Crystal  Symmetry  System  Functional  Remark  Net spin moment of the cell [μB]
Na4MnN2S  P4/mmm  neutral Na vacancy (10-fold site), 32-atom cell  MS2  doubtful  2.851